Calculated properties

formula  symmetry  method  mean free path of electrons at 300 K in r2SCAN [nm]
cubic Ga1 Ni1 Si1  F-43m  phonons alone in r2SCAN, at 300 K  12.5
cubic Be2 Ni1 Pt1  Fm-3m  phonons alone in r2SCAN, at 300 K  22.3
tetragonal Sc1 Sn2  I4_1/amd  phonons alone in r2SCAN, at 300 K  6.3
tetragonal Ge2 Sb1 Te1 Ti2  P4mm  phonons alone in r2SCAN, at 300 K  8.2
rhombohedral B4 Hf4 Sn3  R3m  phonons alone in r2SCAN, at 300 K  19.8
CaAl4  I4/mmm  phonons alone in r2SCAN, at 300 K  9.2
rhombohedral Al2 Cu1 Ni1 Si2  R3m  phonons alone in r2SCAN, at 300 K  28.7
hexagonal B1 C1 Sc1  P6_3/mmc  phonons alone in r2SCAN, at 300 K  31.1
trigonal Ge2 Li1 Ni2  P-3m1  phonons alone in r2SCAN, at 300 K  13.9
LuCu2Si2  I4/mmm  phonons alone in r2SCAN, at 300 K  19.4
cubic Be2 Ni1 Pd1  Fm-3m  phonons alone in r2SCAN, at 300 K  12.7
RuB  P-6m2  phonons alone in r2SCAN, at 300 K  16.7
tetragonal Al2 Th1 Zn2  I4/mmm  phonons alone in r2SCAN, at 300 K  12.8
cubic La1 Po1  Fm-3m  phonons alone in r2SCAN, at 300 K  3.7
hexagonal Be1 Si1 Ti1  P-6m2  phonons alone in r2SCAN, at 300 K  18.4
NaThH4  P4/mmm  phonons alone in r2SCAN, at 300 K  7.2
Zr2InN MAX phase  -  phonons alone in r2SCAN, at 300 K  6.6
Li2PtH2  Immm  phonons alone in r2SCAN, at 300 K  55.5
orthorhombic Al1 Ga1 Hf1 Zn1  Pmmm  phonons alone in r2SCAN, at 300 K  20.7
hexagonal Be2 H1 Si3 Th3  P-62m  phonons alone in r2SCAN, at 300 K  5.2
tetragonal Ac1 Ge2 Ni1 Si1  I4mm  phonons alone in r2SCAN, at 300 K  15.3
BaCu6P2  P4/mmm  phonons alone in r2SCAN, at 300 K  10.1
cubic B1 N3 Zr4  Pm-3m  phonons alone in r2SCAN, at 300 K  6.5
orthorhombic Al4 Ni1 Y1  Cmcm  phonons alone in r2SCAN, at 300 K  10.2
PdAu2Hg  P4/mmm  phonons alone in r2SCAN, at 300 K  27.5
tetragonal C1 N1 Zr2  P4/mmm  phonons alone in r2SCAN, at 300 K  8.6
tetragonal Ni2 Zn3  P4/m  phonons alone in r2SCAN, at 300 K  15.1
tetragonal In1 Os1 Sc2  P4/mmm  phonons alone in r2SCAN, at 300 K  14.0
trigonal H1 Ti6  P-31m  phonons alone in r2SCAN, at 300 K  1.2
orthorhombic Sn4 Y1 Yb1  Amm2  phonons alone in r2SCAN, at 300 K  5.3
BaMg2Au4Si2  P4/mmm  phonons alone in r2SCAN, at 300 K  9.1
tetragonal B2 Co2 Th1  I4/mmm  phonons alone in r2SCAN, at 300 K  10.8